{"formula": "orthorhombic Ni4Nb2O9", "sg": "No. 60", "xc": "r2SCAN+U", "incompressibility [GPa]": 180}
{"formula": "Zr3IrPd", "sg": "Cmcm", "xc": "r²SCAN", "free-carrier plasma frequency [eV]": 2.96, "rms electron group velocity at E_F [×10⁵ m/s]": 2.58, "ρ·λ [×10⁻¹⁶ Ω m²]": 16.6, "plasma frequency along the direction where it is lowest [eV]": 2.79, "ω_p,max [eV]": 3.12, "resistivity × MFP along the best axis [×10⁻¹⁶ Ω m²]": 14.9}
{"formula": "Ba2CaCo2O6", "sg": "R-3m", "xc": "r2SCAN+U", "band gap pressure coefficient [meV/GPa]": -15.5, "calculated change in band gap per unit volumetric strain [eV]": 1.06, "calculated volume deformation potential of the minimum direct band gap [eV]": 1.16, "d ln M/d ln V": 0.04, "B [GPa]": 68.4}
{"formula": "monoclinic Y2CoCrO6", "sg": "No. 14", "xc": "r2SCAN+U shifted to the HSE06 gap", "static refractive index n(0)": 2.20, "ε_inf": 4.85, "n at 589 nm": 2.28, "Δn (long-wavelength limit)": 0.036, "refractive-index anisotropy at 589 nm": 0.042, "reciprocal dispersive power": 19}
{"formula": "monoclinic Bi3O4F", "sg": "No. 12", "xc": "r2SCAN+rVV10", "energy above hull (E_hull) [meV atom⁻¹]": 109, "E_coh per atom [eV atom⁻¹]": 3.98, "mass per unit volume [g/cm3]": 9.03, "SOC-corrected formation energy [eV atom⁻¹]": -1.327}
{"formula": "MgSiO3 post-perovskite", "sg": "Cmcm", "xc": "r²SCAN", "elastic modulus c11 [GPa]": 629, "elastic modulus c12 [GPa]": 39.7, "elastic modulus c13 [GPa]": 84.5, "elastic modulus c22 [GPa]": 437, "elastic modulus c23 [GPa]": 109, "elastic modulus c33 [GPa]": 505}
{"formula": "tetragonal Ba2CuZn3Sn4", "sg": "No. 115", "xc": "r²SCAN", "absorptive part ε_2 of the interband dielectric function averaged from 800 to 2500 nm": 24}
{"formula": "monoclinic Cs3Ho2TmSe6", "sg": "No. 12", "xc": "r2SCAN+rVV10 shifted to the HSE06 gap", "index of refraction at 589 nm for light polarized perpendicular to the ab-plane": 2.36, "n (E ∥ b, λ = 589 nm)": 2.45, "n_a(589 nm)": 2.45}
{"formula": "orthorhombic CaNi5Ga7", "sg": "No. 44", "xc": "r²SCAN", "reflectivity at 450 nm [%]": 47, "reflectivity at 550 nm [%]": 49, "reflectivity at 633 nm [%]": 56, "reflectivity at 650 nm [%]": 58}
{"formula": "monoclinic La3PtAu3", "sg": "No. 12", "xc": "r²SCAN", "free-carrier plasma frequency [eV]": 3.01, "rms electron group velocity at E_F [×10⁵ m/s]": 3.80, "ρ·λ [×10⁻¹⁶ Ω m²]": 22.2, "plasma frequency along the direction where it is lowest [eV]": 2.50, "ω_p,max [eV]": 3.57, "resistivity × MFP along the best axis [×10⁻¹⁶ Ω m²]": 15.9}
{"formula": "monoclinic Mg4NiO5", "sg": "No. 12", "xc": "r2SCAN+U", "electron DOS mass m_de [m_e]": 8.0, "N_c at room temperature [cm⁻³]": 5.7e+20, "ΔE to next CB (same spin) [eV]": 0.02, "energy of the opposite-spin conduction band minimum above the CBM [eV]": 0.62, "hole eff. mass [m_e]": 2.2, "hole density-of-states effective mass [m_e]": 2.9}
{"formula": "orthorhombic Ti11Pt4Zn9", "sg": "No. 65", "xc": "r²SCAN", "average QTAIM atomic volume of Ti [Å^3]": 11.5, "average QTAIM atomic volume of Pt [Å^3]": 22.5, "average QTAIM atomic volume of Zn [Å^3]": 17.9}
{"formula": "monoclinic La6AuSe5", "sg": "No. 12", "xc": "r2SCAN+rVV10", "spectral position of the reflectivity minimum [nm]": 510, "reflectance at the dip minimum [%]": 16}
{"formula": "monoclinic Y6C2Se2S", "sg": "No. 12", "xc": "r²SCAN", "free-carrier plasma frequency [eV]": 2.93, "rms electron group velocity at E_F [×10⁵ m/s]": 4.92, "ρ·λ [×10⁻¹⁶ Ω m²]": 29.2, "plasma frequency along the direction where it is lowest [eV]": 2.21, "ω_p,max [eV]": 3.39, "resistivity × MFP along the best axis [×10⁻¹⁶ Ω m²]": 22.2}
{"formula": "rhombohedral YSc2MgZn4", "sg": "No. 166", "xc": "r²SCAN", "interband part of Im ε(ω) at a photon energy of 3 eV": 13, "interband part of Im ε(ω) at a photon energy of 5 eV": 7.7}
{"formula": "monoclinic MnF4", "sg": "No. 15", "xc": "r2SCAN+U+rVV10 shifted to the HSE06 gap", "threshold energy for direct absorption of 1 per micrometer [eV]": 3.87, "calculated onset–gap separation (E_onset − E_gap) [eV]": 0.32, "threshold energy for direct absorption of 10 per micrometer [eV]": 5.35, "α_dir(589 nm) [per μm]": 0.00, "ideal PCE at 0.5 μm absorber thickness (direct transitions only) [%]": 0.4}
{"formula": "C11H11IN4O", "sg": "P-1", "xc": "r2SCAN+rVV10", "per-atom electron population of the occupied C(2p) states": 2.6, "centroid of the occupied C 2p PDOS (E_VBM = 0) [eV]": -5.90, "per-atom electron population of the occupied H(1s) states": 0.6, "centroid of the occupied H 1s PDOS (E_VBM = 0) [eV]": -6.68, "per-atom electron population of the occupied O(2p) states": 4.6, "centroid of the occupied O 2p PDOS (E_VBM = 0) [eV]": -4.39}
{"formula": "tetragonal Mg2PdIn", "sg": "No. 123", "xc": "r²SCAN", "absorptive part ε_2 of the interband dielectric function averaged from 800 to 2500 nm": 46}
{"formula": "orthorhombic Ag5Sb", "sg": "No. 65", "case": "121Sb Mössbauer spectrum", "xc": "r²SCAN", "δ_IS (Sb, rel. to InSb) [mm/s]": -1.29, "Mössbauer quadrupole coupling of antimony [mm/s]": -2.11, "zz component of the Sb electric-field-gradient tensor in its principal axis system [×10²¹ V/m²]": 4.80, "antimony electric field gradient (EFG) asymmetry parameter": 0.00}
{"formula": "monoclinic MgPu2Cl6", "sg": "No. 12", "xc": "r2SCAN+rVV10", "per-atom electron population of the occupied Pu(6d) states": 1.5, "centroid of the occupied Pu 6d PDOS (E_VBM = 0) [eV]": -4.37, "per-atom electron population of the occupied Pu(5f) states": 5.5, "centroid of the occupied Pu 5f PDOS (E_VBM = 0) [eV]": -0.90, "per-atom electron population of the occupied Cl(3p) states": 5.4, "centroid of the occupied Cl 3p PDOS (E_VBM = 0) [eV]": -5.28}
{"formula": "hexagonal HfNi6Si4", "sg": "No. 187", "xc": "r²SCAN", "free-carrier plasma frequency [eV]": 3.15, "rms electron group velocity at E_F [×10⁵ m/s]": 2.44, "ρ·λ [×10⁻¹⁶ Ω m²]": 15.0, "plasma frequency along the direction where it is lowest [eV]": 2.92, "ω_p,max [eV]": 3.57, "resistivity × MFP along the best axis [×10⁻¹⁶ Ω m²]": 11.5}
{"formula": "NaGdPdO3", "sg": "C2/m", "xc": "r2SCAN shifted to the HSE06 gap", "calculated onset–gap separation (E_onset − E_gap) [eV]": 0.60, "threshold energy for direct absorption of 10 per micrometer [eV]": 3.38, "α_dir(589 nm) [per μm]": 0.00, "ideal PCE at 0.5 μm absorber thickness (direct transitions only) [%]": 5.4}
{"formula": "rhombohedral Na2InAlF6", "sg": "No. 146", "xc": "r²SCAN", "per-atom electron population of the occupied In(5s) states": 1.8, "centroid of the occupied In 5s PDOS (E_VBM = 0) [eV]": -1.14, "per-atom electron population of the occupied In(5p) states": 0.4, "centroid of the occupied In 5p PDOS (E_VBM = 0) [eV]": -3.96, "per-atom electron population of the occupied Al(3p) states": 0.5, "centroid of the occupied Al 3p PDOS (E_VBM = 0) [eV]": -5.10}
{"formula": "orthorhombic K5AsS4Br2", "sg": "No. 38", "xc": "r2SCAN+rVV10", "electron DOS mass m_de [m_e]": 2.3, "N_c at room temperature [cm⁻³]": 8.9e+19, "energy separation to the next conduction band [eV]": 1.78, "hole eff. mass [m_e]": 2.7, "hole density-of-states effective mass [m_e]": 3.9, "N_v at room temperature [cm⁻³]": 1.9e+20}